| Crystal | Space group | Method | Result |
|---|---|---|---|
| cesium sodium actinium iodide (Cs2NaAcI6) | Fm-3m, no. 225 | r2SCAN+rVV10 | mean Bader charge (Cs) 0.88 e; mean Bader charge (Na) 0.86 e; mean Bader charge (Ac) 2.02 e; mean Bader charge (I) -0.77 e |
| GdPSe3S | P-1 | r2SCAN+rVV10 | mean Bader charge (Gd) 1.89 e; mean Bader charge (P) 0.73 e; mean Bader charge (Se) -0.58 e; mean Bader charge (S) -0.89 e |
| BaCu2BSe4 | I-42m | r2SCAN meta-GGA | mean Bader charge (Ba) 1.42 e; mean Bader charge (Cu) 0.46 e; mean Bader charge (B) 0.87 e; mean Bader charge (Se) -0.80 e |
| BaMg2F7 | Cmmm | r2SCAN meta-GGA | mean Bader charge (Ba) 1.75 e; mean Bader charge (Mg) 1.80 e; mean Bader charge (F) -0.77 e |
| Rb3Ce3NpS8 | R-3m | r2SCAN+rVV10 | mean Bader charge (Rb) 0.81 e; mean Bader charge (Ce) 1.90 e; mean Bader charge (Np) 2.04 e; mean Bader charge (S) -1.27 e |
| Na4La3CeSe8 | R-3m | r2SCAN+rVV10 | mean Bader charge (Na) 0.86 e; mean Bader charge (La) 1.84 e; mean Bader charge (Ce) 1.81 e; mean Bader charge (Se) -1.35 e |
| thallium lanthanum bismuth telluride (Tl3La2BiTe6) | C2/m, no. 12 | r2SCAN+rVV10 | mean Bader charge (Tl) 0.48 e; mean Bader charge (La) 1.73 e; mean Bader charge (Bi) 0.86 e; mean Bader charge (Te) -0.96 e |
| YScAgAl | F-43m | r2SCAN meta-GGA | mean Bader charge (Y) 1.52 e; mean Bader charge (Sc) 1.45 e; mean Bader charge (Ag) -1.42 e; mean Bader charge (Al) -1.56 e |
| zirconium nickel phosphide (ZrNi5P) | P4/mmm, no. 123 | r2SCAN meta-GGA | mean Bader charge (Zr) 1.59 e; mean Bader charge (Ni) -0.24 e; mean Bader charge (P) -0.39 e |
| HfZn8 | I4/mmm | r2SCAN meta-GGA | mean Bader charge (Hf) 1.30 e; mean Bader charge (Zn) -0.16 e |
| cesium copper plutonium oxide (Cs2Cu2PuO6) | C2/m, no. 12 | r2SCAN+U | mean Bader charge (Cs) 0.86 e; mean Bader charge (Cu) 0.95 e; mean Bader charge (Pu) 2.71 e; mean Bader charge (O) -1.05 e |
| magnesium rhodium platinum boride (Mg2Rh5PtB2) | P4/mbm, no. 127 | r2SCAN meta-GGA | mean Bader charge (Mg) 1.63 e; mean Bader charge (Rh) -0.57 e; mean Bader charge (Pt) -0.51 e; mean Bader charge (B) 0.04 e |
| Mn-Ir compound Mn5Ir | Cmmm, no. 65 | r2SCAN meta-GGA | mean Bader charge (Mn) 0.32 e; mean Bader charge (Ir) -1.59 e |
| lanthanum ruthenium palladium arsenide (La2RuPd3As4) | P-4m2, no. 115 | r2SCAN meta-GGA | mean Bader charge (La) 1.62 e; mean Bader charge (Ru) -0.28 e; mean Bader charge (Pd) -0.47 e; mean Bader charge (As) -0.39 e |
| Sc-Pt-Ga compound Sc2Pt5Ga | Pbam, no. 55 | r2SCAN meta-GGA | mean Bader charge (Sc) 1.71 e; mean Bader charge (Pt) -0.81 e; mean Bader charge (Ga) 0.63 e |
| Li3NbO4 | C2/m | r2SCAN meta-GGA | mean Bader charge (Li) 0.90 e; mean Bader charge (Nb) 2.80 e; mean Bader charge (O) -1.38 e |
| titanium niobium boride (Ti3Nb2B6) | Cmmm, no. 65 | r2SCAN meta-GGA | mean Bader charge (Ti) 1.44 e; mean Bader charge (Nb) 0.93 e; mean Bader charge (B) -1.03 e |
| Nb3SIBr3Cl3 | P3m1, no. 156 | r2SCAN+rVV10 | mean Bader charge (Nb) 1.58 e; mean Bader charge (S) -0.86 e; mean Bader charge (I) -0.45 e; mean Bader charge (Br) -0.57 e; mean Bader charge (Cl) -0.58 e |
| scandium zirconium nickel silicide (ScZr2Ni4Si4) | Immm, no. 71 | r2SCAN meta-GGA | mean Bader charge (Sc) 1.54 e; mean Bader charge (Zr) 1.63 e; mean Bader charge (Ni) -0.59 e; mean Bader charge (Si) -0.61 e |
| weberite-type Ba2U2O7 | - | r2SCAN+U | mean Bader charge (Ba) 1.61 e; mean Bader charge (U) 2.83 e; mean Bader charge (O) -1.27 e |
| cesium rubidium potassium bromide (Cs2RbKBr4) | P2/m, no. 10 | r2SCAN+rVV10 | mean Bader charge (Cs) 0.83 e; mean Bader charge (Rb) 0.84 e; mean Bader charge (K) 0.85 e; mean Bader charge (Br) -0.84 e |
| Dy2PtAl6Si4 | R-3m | r2SCAN meta-GGA | mean Bader charge (Dy) 1.55 e; mean Bader charge (Pt) -4.43 e; mean Bader charge (Al) 1.90 e; mean Bader charge (Si) -2.52 e |
| tantalum manganese gallium carbide (Ta3MnGa2C2) | P3m1, no. 156 | r2SCAN meta-GGA | mean Bader charge (Ta) 1.35 e; mean Bader charge (Mn) 0.87 e; mean Bader charge (Ga) -0.58 e; mean Bader charge (C) -1.88 e |
| Ti5ON4 | Immm | r2SCAN meta-GGA | mean Bader charge (Ti) 1.79 e; mean Bader charge (O) -1.49 e; mean Bader charge (N) -1.86 e |